{"compound": "Ti4NiPt3Ge4", "space_group": "P-43m", "method": "HSE06", "remark": "doubtful: it includes the strain energy of another functional's geometry", "energy of mixing from TiPtGe and TiNiGe in the F-43m structure [meV/atom]": 16.75}